DFT results

clean Co(0001), surface Co atom (bonded to 9 Co, and to 2 C and Mo of the adsorbate; 0.3 Å above the adsorbate-free surface's top heavy atom) beside intact adsorbed Mo(C6H6)2, 1.19 nm⁻² coverage by r2SCAN+rVV10 (remark: partly dissociated, with a bond stretched by over 18%) => smallest bond length d(Co–Co) 2.42 Å, maximum bond distance r$_{max}$(Co–Co) 2.61 Å, closest Co–C contact distance to the adsorbate 2.22 Å, d$_{max}$(Co–C_ads) 2.24 Å, d(Co–Mo_ads) 2.77 Å